ωB97X-D3(BJ) gives gaseous SbH(iPr)2 (name: hydridodiisopropylantimony) a Sb–H distance (center to ligand) of 1.711 Å, a Sb–C distance (center to ligand) of 2.157 Å, a ∠C–Sb–C of 98 °, a smallest carbon–antimony–hydrogen angle of 94 ° and a maximum bond angle θ(C-Sb-H) of 95 °.